Calculated properties

Be2BrCl3 (Cm, no. 8) was studied in r²SCAN+rVV10, where its mean Bader charge on beryllium atoms equals 1.72 e, its mean Bader charge on bromine atoms equals -0.82 e and its mean Bader charge on chlorine atoms equals -0.87 e. TlHP2O7 (P21/c) was studied in r²SCAN, where its mean Bader charge on thallium atoms equals 1.87 e, its mean Bader charge on hydrogen atoms equals 0.66 e, its mean Bader charge on phosphorus atoms equals 3.88 e and its mean Bader charge on oxygen atoms equals -1.47 e.